DFT results

Formula & Case & Functional & Remark & Result \\
\hline
ring fragment cyclo[C(C(CH$_2$)(CH$_3$))CHCHC(CH$_3$)(O)CHCH] adsorbed on the Ru(10$\bar{1}$1) facet & - & rev-vdW-DF2 & this method missed its lab check & formation energy (against CH4(g), H2O(g) and H2(g)) 6.46 eV \\
MoO(CH$_3$)Cl$_3$_ads on molybdenum (321) & - & r2SCAN+rVV10//rev-vdW-DF2 & the same calculation in rev-vdW-DF2 missed its lab check; some starts fell apart, so it may be short-lived & formation energy (against Mo(s), CH4(g), HCl(g), H2O(g) and H2(g)) -6.68 eV \\
CFCO_ads on rhodium (211) & - & optB88-vdW//rev-vdW-DF2 & the same calculation in rev-vdW-DF2 missed its lab check & formation energy (against H2O(g), CH4(g), HF(g) and H2(g)) 2.72 eV \\
substitutional N at the O site in amorphous InGaZnO$_4$ & at an O site originally bonded to Ga at 1.89 Å, Ga at 1.89 Å, In at 2.20 Å, Fermi level at the conduction band minimum, against ½N2 and ½O2 & DD-PBE0 & a learned potential made the glass; not checked against measurements, and a related check on crystals missed; one site in one model & formation energy (charge +1) 5.60 eV; formation energy (charge -1) 3.46 eV \\
AlBr$_2$ adsorbate on γ-phase TiAl(110) with Al termination & - & rev-vdW-DF2 & this method missed its lab check & formation energy (against Al(s), HBr(g) and H2(g)) -3.64 eV \\
SiH$_3$SiHSiH$_3$ on the Si-terminated (111) surface of CoSi$_2$ & - & optB88-vdW//rev-vdW-DF2 & the same calculation in rev-vdW-DF2 missed its lab check; a bond is so stretched that an adsorbate may be little more than its pieces; some starts fell apart, so it may be short-lived & formation energy (against SiH4(g) and H2(g)) -1.25 eV \\
Ir(cod)Cp adsorbed on Ir(111) & cod: 1,5-cyclooctadiene & rev-vdW-DF2 & this method missed its lab check & formation energy (against Ir(cod)Cp(g)) -1.22 eV; formation energy (against Ir(s), CH4(g) and H2(g)) 13.12 eV \\
amorphous indium gallium oxide (In:Ga = 1:5) with self-trapped holes forming a peroxide defect of charge +2 & on atoms within a few Å of an O site at the top of the valence band, originally bonded to Ga at 1.82 Å, Ga at 2.07 Å, In at 2.08 Å, Fermi level at the conduction band minimum, against the perfect film & hybrid DFT (HSE06) & a learned potential made the glass; not checked against measurements, and a related check on crystals missed; one site in one model & formation energy (charge +2) 4.67 eV \\
TiHI3 adsorbed on Al-terminated Al3Ti(110) & - & r2SCAN+rVV10//rev-vdW-DF2 & the same calculation in rev-vdW-DF2 missed its lab check & formation energy (against Ti(s), HI(g) and H2(g)) -6.22 eV \\
MoO(HCl)(NH$_2$)Cl$_2$ on Mo/N-terminated β-Mo$_2$N(001) & - & r2SCAN+rVV10//rev-vdW-DF2 & the same calculation in rev-vdW-DF2 missed its lab check & formation energy (against Mo(s), HCl(g), NH3(g), H2O(g) and H2(g)) -6.69 eV \\